Simulation summary

HSE06 hybrid DFT run on MnFeHfGe2 in I-4m2 (remark: doubtful) finished: volume per atom = 16 Å³ per atom